Simulation summary

## Mg2SnGeN4 (Pc)
PET-OMAD-S (machine-learned potential) results
formation energy per atom: -0.58 eV per atom